DFT results

Crystal, Symmetry, System, Theory, Density of states within about 0.2 eV of the Fermi level [states/eV per atom]
Nb4RhPt3 (110) surface, "P4/mmm, #123", thickness t = 3.9 Å, DFT-r2SCAN, 1.029